DFT results

| Formula | Symmetry | System | Theory | Remark | Result |
|---|---|---|---|---|---|
| Ag5Bi4Se4S5 | I4/mmm | - | r2SCAN+rVV10 | - | magnetic moment per atom 0.0 μB/atom |
| YCuH4 | P4/nbm | - | DFT-r2SCAN | - | D_calc 4.43 g/cm3; formation energy with respect to competing phases 162 meV/atom; crystal binding energy relative to isolated atoms 3.21 eV atom⁻¹ |
| VW4Ge3 | I4/mcm | (110) surface | DFT-r2SCAN | - | WF 4.7 eV |
| Mg2Ta2Mo3N8 | Cmcm | (021) surface | DFT-r2SCAN | may be polar | γ_surf 2.7 J m⁻² |
| germanium arsenide (GeAs) | P-3m1 | - | DFT-r2SCAN | - | shear modulus G 40 GPa; modulus of elasticity in tension 94 GPa |
| KZnH3 | C2/c | - | DFT-r2SCAN | - | D_calc 2.06 g/cm3; formation energy with respect to competing phases 6 meV/atom; crystal binding energy relative to isolated atoms 2.10 eV atom⁻¹ |
| HfNb3Se2 | Cm | - | r2SCAN+rVV10 | - | volume 20 Å³/atom |
| KCu3O4 | Cmmm | - | r2SCAN+U+rVV10 | - | magnetic moment per atom 0.0 μB/atom |
| HfGe2Si | I-42d | - | DFT-HSE06 | - | formation enthalpy 0.1 eV atom⁻¹ |
| V5O9 | P-1 | - | DFT-r2SCAN | - | formation enthalpy -2.6 eV atom⁻¹ |
| tantalum dioxyfluoride (TaO2F) | P3121 | - | DFT-HSE06 | - | volume 15 Å³/atom |
| HfGe4O10 | C2/m | - | DFT-PBEsol | - | magnetic moment per atom 0.0 μB/atom |